Computed values

Calculations on In3AlP4 (space group R-3m) (at 6 GPa) with GGA-PBEsol yield a volume of 18.1 Å³/atom. Calculations on BaCuZn2 (space group Cmcm) (+2% biaxial strain in the (100) plane) with PET-OMat-S (machine-learned potential) yield a volume of 23.8 Å³/atom.